When heavily doped InGaZnO4 (R3m) in which 1.4×10²¹ iodine atoms per cm³ replace 2.78% of the oxygen atoms (crystal with Ga and Zn in separate layers, periodic array of neutral dopants, site beside 1 Ga and 3 Zn, at the undoped r2SCAN lattice, no spin-orbit coupling) is calculated with HSE06 on r2SCAN geometries (remark: not checked against measurements), the band velocity relative to the undoped band's (corrected for the array's band folding, at the Fermi surface) is 1.03, the spectral weight kept by the unfolded band (at the Fermi surface) is 92 %, the share of the band on I (at the Fermi surface) is 1.6 % and the share of the band on the replaced atom before doping (at the Fermi surface) is 1.2 %. When α-Ga2O3 (R-3c) doped with Ge on 3.12% of the Ga sites (1.3×10²¹ cm⁻³) (periodic array of neutral dopants, at the undoped r2SCAN lattice, no spin-orbit coupling) is calculated with LAK on r2SCAN geometries (remark: not checked against measurements), the band velocity relative to the undoped band's (corrected for the array's band folding, at the Fermi surface) is 1, the spectral weight kept by the unfolded band (at the Fermi surface) is 95 %, the share of the band on Ge (at the Fermi surface) is 5.2 % and the share of the band on the replaced atom before doping (at the Fermi surface) is 1.7 %.